Simulation summary

According to PBEsol, the (010) surface of MgZnO2 (C2/m) (6.0 Å film) has an EA of 3.9 eV.